First-principles data

* ZrTi$_3$Au$_4$ [P4mm, no. 99]: r2SCAN (remark: doubtful) electron-phonon coupling strength λ 0.279
* silver dicyanamide [Cmcm, no. 63]: HSE06+D3 crystallographic density D$_x$ 3.120 g/cm³, average nearest-neighbour interatomic distance 1.329 angstrom, lattice constant a 3.608 angstrom, lattice parameter b 6.342 angstrom, c-axis length 16.18 angstrom, mean Ag-site bond distance (CN = 2) 2.037 angstrom
* InGa$_2$P$_3$ [I$\bar{4}$m2, no. 119], -2.4% equibiaxial strain in (001): PBEsol+D3 E$_{strained}$ − E$_{unstrained}$ 9.740 meV/atom, mean in-plane stress σ$_∥$ (positive = tensile) -3.047 GPa
* Cs2GeP2 [Ibam], -1.2% biaxial strain in the (100) plane: HSEsol+SOC (remark: without LO-TO splitting) top zone-centre optical mode 380 cm⁻¹